Task: estimate the r²SCAN result for Ru₂Mo₂V₃TiN₄ (C2).
Answer: mean distance from Ti to its 3 nearest neighbours 2.083 Å and mean distance from V to its 3 nearest neighbours 2.025 Å

Task: estimate the r²SCAN result for Ti₇ZrC₂N₂ (Imm2).
Answer: mean distance from Ti to its 3 nearest neighbours 2.108 Å